Calculated properties

A surface Zr atom (bonded to 6 O, and to N of the adsorbate; 1.4 Å below the adsorbate-free surface's top heavy atom) beside intact adsorbed Hf(NMe2)4 on hydroxylated (-111) face of monoclinic-phase ZrO₂ bearing 4.5 bridging OH groups per square nanometer (0.75 nm⁻² coverage) was studied in PBEsol ΔSCF on r2SCAN+rVV10 geometries (remark: its lab check passed, but had no case like this; a bond of the surface opens; less sure for a transition metal in a compound), where its Zr 3d5/2 CLS relative to the substrate component equals -0.08 eV.